1. amorphous InGaZnO4, In atom (bonded to 5 O; 2.52 Å from the defect) at interstitial H (charge +1; as a hydroxyl; nearest metals In at 2.3 Å, Ga at 2.4 Å, In at 2.5 Å, Ga at 2.6 Å and Ga at 2.9 Å): HSE06 on r²SCAN geometries (remark: such values missed their lab check, which had only other elements; a learned potential made the glass) C_Q(¹¹⁵In) 104 MHz